Simulation summary

[rVV10] ferroelectric lithium niobate (space group R3c): computed widest gap near the Fermi level = 3.593 eV, computed gap between filled and empty levels = 3.593 eV [experiment: optical gap = 3.8 eV (single crystal, approximate, absorption edge at 330 nm)]
[DSH] rhombohedral Ag1 Ca1 Cl1 Se1 (space group R3̄m): computed widest gap near the Fermi level = 3.413 eV, computed gap between filled and empty levels = 3.413 eV
[DD-RSH-CAM] tetragonal tungsten(VI) oxide (space group P4̄2₁m), Ir_W center, sublattice concentration 1/8 (remark: doubtful): computed widest gap near the Fermi level = 2.002 eV [experiment: undoped WO3 (phase not stated): band gap = 2.7 eV (indirect, approximate)]
[DFT (PBEsol)] rhombohedral ordered Ga₀.₆₂₅Al₀.₃₇₅As (space group R3m), Pb_Al center (site 2 of 3), sublattice concentration 1/9 (remark: doubtful): computed widest gap near the Fermi level = 0.506 eV
[hybrid DFT (HSE06)] monoclinic ordered In₀.₅Ga₁.₅Se₂Te (space group Cm), S_Te center (next to 3 Ga), 8.33% S doping: computed widest gap near the Fermi level = 1.454 eV, computed gap between filled and empty levels = 1.454 eV
[hybrid DFT (HSE06)] monoclinic Hg1 I4 Sn1 Tl2 (space group C2/m): computed widest gap near the Fermi level = 2.335 eV, computed gap between filled and empty levels = 2.335 eV
[HISS] trigonal Ge3 O9 Ti1 Zr2 (space group P3): computed widest gap near the Fermi level = 4.096 eV, computed gap between filled and empty levels = 4.096 eV
[HISS] Ca2GeS4 (space group P21), Se substituting for S (site 3 of 4), 1 in 16: computed widest gap near the Fermi level = 3.927 eV, computed gap between filled and empty levels = 3.927 eV
[hybrid DFT (HSE06)] tetragonal Cl4 K2 O2 Os1 (space group I4/mmm): computed widest gap near the Fermi level = 3.456 eV, computed gap between filled and empty levels = 3.456 eV
[HSE06+D3(BJ)] rhombohedral As14 Be1 Te20 (space group R3̄): computed widest gap near the Fermi level = 0.460 eV, computed gap between filled and empty levels = 0.000 eV
[DFT (r2SCAN)] cubic strontium aluminum niobate (space group Fm3̄m), P_O center, sublattice concentration 1/24: computed widest gap near the Fermi level = 1.839 eV, computed gap between filled and empty levels = 0.000 eV
[hybrid DFT (HSE06)] monoclinic Ge7 S3 Se4 (space group Cm): computed widest gap near the Fermi level = 0.447 eV, computed gap between filled and empty levels = 0.447 eV
[hybrid DFT (HSE06)] trigonal Ba1 I1 O6 Tl1 (space group P312), neutral Oᵢ center, cell size N_atoms = 27: computed widest gap near the Fermi level = 2.428 eV, computed gap between filled and empty levels = 2.428 eV
[PBE0] orthorhombic As1 In6 P2 Sb3 (space group Pmm2): computed widest gap near the Fermi level = 0.777 eV, computed gap between filled and empty levels = 0.777 eV
[HISS] monoclinic Ba1 Bi1 La1 Ni1 O6 (space group Cm): computed widest gap near the Fermi level = 0.493 eV, computed gap between filled and empty levels = 0.493 eV
[DD-RSH-CAM] tetragonal ordered In₀.₅Al₀.₅P₀.₂₅As₀.₇₅ (space group P4̄m2): computed widest gap near the Fermi level = 1.708 eV, computed gap between filled and empty levels = 1.708 eV